Computed values

compound & space group & theory & energy offset between the first and second valence bands [eV] \\
\hline
C15H8ClNO2 & P-1 & r2SCAN+rVV10 & 0.06 \\
C11H19ClNNbOSi & P-1, #2 & r2SCAN+rVV10 & 0.05 \\
C3H9Br2N & P21/c, #14 & r2SCAN+rVV10 & 0.00 \\
C14H10N2OS & Pc, #7 & r2SCAN+rVV10 & 0.02 \\
PtRb2SeTe & Imm2, #44 & r2SCAN+rVV10 & 0.37 \\
C16H14N4NiO6S4 & P-1, #2 & r2SCAN+rVV10 & 0.03 \\
C17H19IN2O & P-1 & r2SCAN+rVV10 & 0.01 \\
PRb3S4 & Pnma, #62 & r2SCAN+rVV10 & 0.00 \\